DFT results

According to SevenNet-l3i5 (machine-learned potential), CoMnLa2SiGe (space group Pmm2, No. 25) (1/1 superlattice) has a mean atomic volume of 20.6 A^3/atom.
According to LDA, PdBrCl (space group Cc, No. 9) (1/1 superlattice) has an electron effective mass of 0.62 m₀.
At the PBE level, SnPbSi2CGe3 (space group Pm) (2 + 2 superlattice) shows a formation energy of 0.34 eV/atom.
According to LDA, a sheet of WS2 (two layers, turned 180°, S over S) has an E_vac − E_VBM of 5.74 eV.
According to PBEsol, PbFCl-type BaFBr has an electron effective mass of 0.50 m₀.
At the MACE-MPA-0 (machine-learned potential) level, WRu2Co (space group P-6m2) shows a formation energy of 0.12 eV/atom.
According to PBEsol, ordered GaP0.5Sb0.25As0.25 (space group Pm, No. 6) (2/2 superlattice) (remark: doubtful: the gap is so narrow that the bands may be inverted) has an electron effective mass of 0.14 m₀.
At the PBE level, a sheet of WSe2 shows an E_vac − E_VBM of 4.98 eV.